{"formula": "Ge2Si", "sg": "I41/amd", "case": "+2% biaxial strain in the (001) plane", "xc": "DFT (PBEsol)", "relative change in the (001) interplanar spacing [%]": -1.605}